Computed values

Compound	Symmetry	Functional	Result
AlNaSe<sub>3</sub>SnTe	P1	r2SCAN+D3(BJ)-ATM	average ε<sub>∞</sub> 5.451; static refractive index n(0) averaged over directions 2.335
C<sub>4</sub>CuGaNP<sub>3</sub>	R3m	r2SCAN+D3(BJ)-ATM	average ε<sub>∞</sub> 3.448; static refractive index n(0) averaged over directions 1.857; Δn (n<sub>e</sub> − n<sub>o</sub>) -0.247
HfN<sub>3</sub>NaZr	C2/m	r2SCAN+D3(BJ)-ATM	average ε<sub>∞</sub> 7.041; static refractive index n(0) averaged over directions 2.653
MgGaAlS3Te	P1	PBEsol	average ε<sub>∞</sub> 5.930; static refractive index n(0) averaged over directions 2.435
ordered Rb<sub>0.5</sub>K<sub>0.5</sub>NaSe<sub>0.75</sub>S<sub>0.25</sub>	I4mm	PBEsol	average ε<sub>∞</sub> 3.902; static refractive index n(0) averaged over directions 1.975; Δn (n<sub>e</sub> − n<sub>o</sub>) -0.007
ZnInGaSe3Te	P1	r2SCAN	average ε<sub>∞</sub> 7.164; static refractive index n(0) averaged over directions 2.676
baddeleyite-type NNbO	-	PBEsol	average ε<sub>∞</sub> 10.67; static refractive index n(0) averaged over directions 3.266
ordered ScTa<sub>0.5</sub>Nb<sub>0.5</sub>O<sub>4</sub>	C2	r2SCAN+D3(BJ)-ATM	average ε<sub>∞</sub> 5.022; static refractive index n(0) averaged over directions 2.241